zinc-blende GaP (F-43m), vacancy of P next to interstitial H, charge +2, C3v symmetry / r²SCAN / bond length H-Ga (at the defect, 64-site cell, one k-point) 1.629 Å / net spin moment 0 μB